Simulation summary

According to r²SCAN, Ca5Cu3 [I4/mcm] has a L* of 86, an a* coordinate in CIELAB color space of -1, a b* coordinate in CIELAB colour space of 9 and a chroma (C*_ab) of 9.
According to r²SCAN, Rh2IrZn [Cm, no. 8] has a L* of 87, an a* coordinate in CIELAB color space of 1, a b* coordinate in CIELAB colour space of 2 and a chroma (C*_ab) of 3.
According to r²SCAN, La2Ir4AuGe3 [P-4m2] has a L* of 75, an a* coordinate in CIELAB color space of 3, a b* coordinate in CIELAB colour space of -1 and a chroma (C*_ab) of 3.
At the r²SCAN level, YbNiGa4 [Cmcm, no. 63] shows a L* of 83, an a* coordinate in CIELAB color space of 0.00, a b* coordinate in CIELAB colour space of 1 and a chroma (C*_ab) of 1.
According to r2SCAN+rVV10, RbSnGeTe3 [Cmcm, no. 63] has a L* of 65, an a* coordinate in CIELAB color space of 1, a b* coordinate in CIELAB colour space of -4 and a chroma (C*_ab) of 4.
At the r²SCAN level, Ni2SiP [P2_1/c, no. 14] shows a L* of 74, an a* coordinate in CIELAB color space of 0.00, a b* coordinate in CIELAB colour space of 4 and a chroma (C*_ab) of 4.
At the r²SCAN level, Y2RhIrAl4 [Amm2, no. 38] shows a L* of 78, an a* coordinate in CIELAB color space of 3, a b* coordinate in CIELAB colour space of 7 and a chroma (C*_ab) of 8.
According to r²SCAN, ScPdAg2 [F-43m] has a L* of 60, an a* coordinate in CIELAB color space of 4, a b* coordinate in CIELAB colour space of -18 and a chroma (C*_ab) of 19.
At the r2SCAN+rVV10 level, Ti2AsTe6 [C2/m] shows a L* of 68, an a* coordinate in CIELAB color space of 2, a b* coordinate in CIELAB colour space of -5 and a chroma (C*_ab) of 6.
At the r²SCAN level, Ca3MgRh [C2/m, no. 12] shows a L* of 80, an a* coordinate in CIELAB color space of 1, a b* coordinate in CIELAB colour space of 3 and a chroma (C*_ab) of 3.
According to r²SCAN, MgRuZn6 [C2/m, no. 12] has a L* of 80, an a* coordinate in CIELAB color space of 1, a b* coordinate in CIELAB colour space of -4 and a chroma (C*_ab) of 4.
At the r²SCAN level, La3Ni2Zn4 [C2/m, no. 12] shows a L* of 82, an a* coordinate in CIELAB color space of 2, a b* coordinate in CIELAB colour space of -1 and a chroma (C*_ab) of 2.
At the r²SCAN level, Sr2Cu2In [C2/c, no. 15] shows a L* of 84, an a* coordinate in CIELAB color space of -3, a b* coordinate in CIELAB colour space of 9 and a chroma (C*_ab) of 10.
According to r2SCAN+rVV10, Ca2Ni [C2/m, no. 12] has a L* of 80, an a* coordinate in CIELAB color space of -1, a b* coordinate in CIELAB colour space of 0.00 and a chroma (C*_ab) of 1.
According to r²SCAN, La2RhPd3Ga4 [P-4m2, no. 115] has a L* of 80, an a* coordinate in CIELAB color space of -2, a b* coordinate in CIELAB colour space of 10 and a chroma (C*_ab) of 10.
At the r2SCAN+rVV10 level, La4BiSe2S [Imma, no. 74] shows a L* of 56, an a* coordinate in CIELAB color space of -7, a b* coordinate in CIELAB colour space of -6 and a chroma (C*_ab) of 9.
At the r²SCAN level, Pt4B [R-3m] shows a L* of 81, an a* coordinate in CIELAB color space of 7, a b* coordinate in CIELAB colour space of 4 and a chroma (C*_ab) of 8.
At the r²SCAN level, ScCu4Zn8 [I4/mmm, no. 139] shows a L* of 82, an a* coordinate in CIELAB color space of 8, a b* coordinate in CIELAB colour space of 10 and a chroma (C*_ab) of 13.
At the r²SCAN level, La3Mg2Al7 [R-3m, no. 166] shows a L* of 84, an a* coordinate in CIELAB color space of -2, a b* coordinate in CIELAB colour space of 2 and a chroma (C*_ab) of 3.
At the r²SCAN level, PuRhHg [Cmcm, no. 63] shows a L* of 79, an a* coordinate in CIELAB color space of -2, a b* coordinate in CIELAB colour space of 5 and a chroma (C*_ab) of 6.
At the r²SCAN level, Ni3Au2In2 [R-3m, no. 166] shows a L* of 74, an a* coordinate in CIELAB color space of 10, a b* coordinate in CIELAB colour space of -2 and a chroma (C*_ab) of 10.
At the r²SCAN level, LaYIr2P2O2 [P4mm, no. 99] shows a L* of 64, an a* coordinate in CIELAB color space of -2, a b* coordinate in CIELAB colour space of -7 and a chroma (C*_ab) of 8.
At the r2SCAN+rVV10 level, Ba3Au4Sb4 [Immm] shows a L* of 70, an a* coordinate in CIELAB color space of 0.00, a b* coordinate in CIELAB colour space of 2 and a chroma (C*_ab) of 2.
At the r²SCAN level, TiRuPdAl [P4mm, no. 99] shows a L* of 75, an a* coordinate in CIELAB color space of 3, a b* coordinate in CIELAB colour space of -2 and a chroma (C*_ab) of 3.
According to r²SCAN, Hf4GaC2Sb [P-6m2] has a L* of 77, an a* coordinate in CIELAB color space of 2, a b* coordinate in CIELAB colour space of 7 and a chroma (C*_ab) of 7.
At the r²SCAN level, SrMg3Ag2 [C2/m, no. 12] shows a L* of 91, an a* coordinate in CIELAB color space of 2, a b* coordinate in CIELAB colour space of 6 and a chroma (C*_ab) of 6.
At the r²SCAN level, YbCr2Al20 [Fd-3m] shows a L* of 86, an a* coordinate in CIELAB color space of 0.00, a b* coordinate in CIELAB colour space of 3 and a chroma (C*_ab) of 3.
According to r²SCAN, NdCoSi3 [I4mm, no. 107] has a L* of 79, an a* coordinate in CIELAB color space of 0.00, a b* coordinate in CIELAB colour space of 2 and a chroma (C*_ab) of 2.
According to r²SCAN, YRhGa [Pnma] has a L* of 78, an a* coordinate in CIELAB color space of 1, a b* coordinate in CIELAB colour space of 1 and a chroma (C*_ab) of 2.
According to r²SCAN, DyPdGa [Pnma, no. 62] has a L* of 78, an a* coordinate in CIELAB color space of 4, a b* coordinate in CIELAB colour space of 11 and a chroma (C*_ab) of 12.
According to r²SCAN, Ba2Pd4Zn3Sn [P-4m2, no. 115] has a L* of 82, an a* coordinate in CIELAB color space of -2, a b* coordinate in CIELAB colour space of 10 and a chroma (C*_ab) of 11.
According to r²SCAN, ZrMoN [P4/nmm] has a L* of 71, an a* coordinate in CIELAB color space of 2, a b* coordinate in CIELAB colour space of -7 and a chroma (C*_ab) of 7.